DFT results

self-consistent phonons (a learned potential corrected by r2SCAN+rVV10, on DFT's structure as the potential relaxed it when warm) predicts that Ca₂CdBi₂ (space group Pm, #6) (temperature: 300) has a lowest static phonon frequency in the supercell at room temperature (SCPH, r2SCAN-corrected potential) of 4 cm^-1, a SCPH static frequency of the lowest cell-doubling phonon at room temperature with an r2SCAN-corrected MLIP of 23 cm^-1, a static-limit frequency of the softest q = 0 optical phonon at room temperature from SCPH with a machine-learned force field corrected to r²SCAN of 4 cm^-1, an anharmonicity score σ^A with quantum zero-point fluctuations at room temperature from SCPH using an r2SCAN-corrected machine-learned potential of 0.26, an equilibrium volume at room temperature (SCPH, r2SCAN-corrected MLIP) of 31.14 Å^3/atom and a SCPH lattice vibrational free energy at room temperature (r2SCAN-corrected machine-learned force field) of -62.6 meV/atom.
self-consistent phonons (a learned potential corrected by r2SCAN+rVV10, on DFT's structure as the potential relaxed it when warm) predicts that Li₅Nb₅Rh₅Tl₂In₃ (space group R3m, #160) (temperature: 300) has a lowest static phonon frequency in the supercell at room temperature (SCPH, r2SCAN-corrected potential) of 44 cm^-1, a SCPH static frequency of the lowest cell-doubling phonon at room temperature with an r2SCAN-corrected MLIP of 70 cm^-1, a static-limit frequency of the softest q = 0 optical phonon at room temperature from SCPH with a machine-learned force field corrected to r²SCAN of 44 cm^-1, a static frequency of the softest zone-centre optic mode, when that mode is polar, from SCPH at room temperature using an r²SCAN-corrected interatomic potential of 44 cm^-1, an anharmonicity score σ^A at room temperature from SCPH using an r2SCAN+rVV10-corrected MLIP of 0.15 and an equilibrium volume at room temperature (SCPH, r2SCAN-corrected MLIP) of 15.85 Å^3/atom.